Computed values

## gaseous CrBr3⁺, triplet, cation of: chromium tribromide
ωB97X-D3(BJ) results
remark: a ground state's spin is unsure
shortest Cr-Br distance (center to ligand): 2.172 Å
longest Cr-Br distance (center to ligand): 2.184 Å
smallest Br-Cr-Br angle: 113 degrees
largest Br-Cr-Br angle: 121 degrees